formula, symmetry, functional, remark, hole mass (harmonic mean over directions) [m_e]
Li6Br2I3Cl, P1, PBEsol, doubtful, 1.208